Simulation summary

Q: What does r2SCAN+rVV10 with independent particles and HSE06's gap give for tetragonal silver thiogallate?
A: The difference in optical absorption threshold between polarizations is 0.28 eV, the high-frequency dielectric constant ε∞ in the independent-particle approximation is 5.95, the photovoltaic efficiency limit for an absorber thickness of 500 nm is 13.5 % and the α at λ = 589 nm is 0.00 per μm.
Experimentally, AgGaS2 (I-42d) has an electronic permittivity of 5.7 (chalcopyrite).